Simulation summary

Within DD-PBE0, interstitial H at the Σ5 (310)[001] symmetric tilt grain boundary in diamond-cubic Si (charge 0, one solute atom per 0.94 nm²) (remark: not checked against measurements) is found to have a segregation energy at the most stable site, relative to an interstitial site in bulk Si (negative = favorable segregation) of -0.48 eV.